First-principles data

Calculations on a neutral Te vacancy in La4SbAs2Te in P2/m (32-atom cell, from the pure elements) with r2SCAN yield a defect formation enthalpy ΔHf of 4.6 eV.